Simulation summary

Crystal & Space group & System & Functional & Result \\
\hline
tetragonal Ba$_{2}$ZrHfO$_{6}$ & No. 123 & - & RPBE & computed band gap 3.25 eV \\
hexagonal Al$_{2}$S$_{3}$ & No. 169 & under 2 GPa pressure & PET-OMat-S+D3(BJ) (machine-learned potential) & average volume per atom 19.6 Å3/atom \\